Crystal & System & Theory & Remark & Result \\
\hline
NH* + * → H* + N* on Si-terminated Mo5Si3(110), with * a surface site & - & RPBE//rev-vdW-DF2 & not checked against measurements & surface reaction energy ΔE, each adsorbate in its own cell 0.23 eV \\
a-Al2O3 slab with 7.2 surface OH per nm² & reaction C4H10O3P* + H* → BuPO3H2 at a full inhibitor layer of butylphosphonic acid (bound by BuPO3H2 + OH* → PC4H10O3* + H2O; 5.4 per nm²), supercell area of 1.11 nm² & transition-state theory on rev-vdW-DF2//r²SCAN+rVV10 & r2SCAN+rVV10 missed its lab check on layers' densities and losses; a higher saddle may lie on the way; one patch of a glass that a learned potential made; the slab has a lower form & Arrhenius activation energy Ea,f of the forward step, T = 250 °C 1.06 eV; log10(kf/s⁻¹) at 250 °C 2.8 \\
amorphous indium zinc oxide (1:1 In:Zn) with one O replaced by N & charge +1, as N bonded to an O, with O bonded to Zn at 2.08 Å, In at 2.10 Å, and N bonded to Zn at 2.15 Å, In at 2.23 Å, In at 2.26 Å & DFT-r2SCAN & a learned potential made the glass; the holes would rather be in the valence band & O–N bond distance 1.554 angstrom; ω_max of the defect (harmonic, host fixed) 704 cm⁻¹; net charge on that O (Bader partitioning) -0.89 e; net charge on that N (Bader partitioning) -0.84 e \\
a-SiO2 slab with 4.1 surface OH per nm² & reaction Ru(PhEt)(Et-chd) → Ru(PhEt)* + Et-chd (Ru(PhEt)(Et-chd) = (1-ethyl-1,4-cyclohexadiene)(ethylbenzene)ruthenium) at a full inhibitor layer of butylphosphonic acid (bound by BuPO3H2 + OH* → PC4H10O3* + H2O; 3.4 per nm²), less one molecule per cell,, at a gas pressure of 10 Pa, in a 1.45 nm² simulation cell & transition-state theory on rev-vdW-DF2//r²SCAN+rVV10 & not checked against measurements; from a constrained structure, not a true saddle; one patch of a glass that a learned potential made; the constraint may raise the top; the slab has a lower form; the true top may be higher; with estimated vibrations & log10 of the surface reaction rate constant relative to the adsorbed state, k in s⁻¹, T = 250 °C -18.9 \\
low-density amorphous structure of InGaZnO4 at 4.75 grams per cubic centimetre & Zn atom (bonded to 3 O; 3.79 Å from the defect) at an O vacancy holding one H (charge -1; as H on metal; the missing O was bonded to 1 In, 1 Ga and 1 Zn; nearest metals In at 1.7 Å, Zn at 1.8 Å, Ga at 2.3 Å, In at 3.7 Å and In at 4.2 Å) & DFT-r2SCAN & not checked against measurements; a learned potential made the glass; metals trap two of the electrons, and in HSE06 such forms are almost never as stable as charge +1; without the cell's charged background, about 0.2 eV higher per unit of positive charge; with the core hole its sign may differ & initial-state Zn 1s core-level shift (CLS) from the mean Zn binding energy in the defect-free film 0.86 eV; initial-state Zn 1s core-level shift (CLS) from the same atom's binding energy in the pristine structure 0.05 eV \\
gaseous Rh(iPr-amd)(cod) & cod: 1,5-cyclooctadiene, iPr-amd: N,N'-diisopropylacetamidinato & PBE0-D3(BJ) & - & shortest Rh–N bond distance between the central atom and a ligand 2.082 angstrom; maximum Rh-N distance between the central atom and its ligands 2.094 angstrom; shortest Rh–C bond distance between the central atom and a ligand 2.096 angstrom; maximum Rh-C distance between the central atom and its ligands 2.124 angstrom; intrinsic atomic orbital charge on the central Rh 0.59 e; Bader charge of the central Rh atom 0.62 e \\
gaseous OsS & name: osmium monosulfide & B2GP-PLYP-D3(BJ)//ωB97X-D3(BJ) & not checked against measurements; includes a large, rough spin-orbit shift & vertical electron affinity EA_v 2.18 eV; EA (adiabatic) 2.19 eV; VDE of the anion 2.20 eV \\
N2H4 on Mo(110) with 7.1 preadsorbed F atoms per nm² & A = 1.12 nm² & RPBE//rev-vdW-DF2 & the same calculation in rev-vdW-DF2 missed its lab check on clean surfaces; the layer rearranges into a higher form than its reference, and a lower one may exist & adsorption energy (negative values indicate binding) -0.81 eV; coverage-induced change in adsorption energy from the clean surface (positive if weaker) 0.10 eV \\
gas-phase dissociative electron attachment e⁻ + Mg(OMe)2 → Mg(OMe) + OCH3⁻ & - & PBE0-D3(BJ)//ωB97X-D3(BJ) & not checked against measurements & 0 K thermochemical threshold energy 2.37 eV \\
junction of two C54 TiSi2(001) slabs with an interlayer of 6.8 fluorine atoms per nm² & stack given bottom-up, no twist between close-packed rows, shortest axis a, longest axis c & PBEsol + Landauer transport & the same calculation in r2SCAN missed its lab check on sharp joins of pure metals; an idealized interface; a lower structure may exist & specific resistance 2.53 fΩ m²; mean electron reflection probability 57.6 %; Landauer conductance per unit cross-sectional area 0.2281 ×10¹⁵ S/m² \\
reaction Hf(N(CH3)2)2(NH)* + H* → Hf(N(CH3)2)(NH)* + HN(CH3)2* on Hf/N-terminated HfN(100) & - & optB88-vdW//rev-vdW-DF2 & the same calculation in rev-vdW-DF2 missed its lab check; the program warned about an electronic state; the saddle is only one stage's, and another may be higher; DFT didn't follow the whole path & energy barrier measured from the isolated adsorbed reactants 2.60 eV \\
acid hydrolysis of the Si–N bond in the silicon nitride cluster model Si(OH)3-NH2 by H3O⁺ in aqueous solution & plus 6 explicit H2O, etchant conc. 1 M, proceeding associatively & ωB97M-V/SMD//B3LYP-D4 & this method missed its lab check & reactant complex (RC) electronic energy relative to infinitely separated reactants -90.3 kJ mol⁻¹; electronic energy of the first transition state (Si-O bond formation) relative to the separated reactants -69.0 kJ mol⁻¹; electronic energy change from the separated reactants to the first intermediate (adduct) -96.1 kJ mol⁻¹; second-step (H transfer) transition-state electronic energy relative to the reactants at infinite separation -87.6 kJ mol⁻¹; relative electronic energy of the second intermediate (adduct, separated reactants set to zero) -93.6 kJ mol⁻¹; electronic energy of TS3 (Si-N bond cleavage) relative to the separated reactants -67.7 kJ mol⁻¹ \\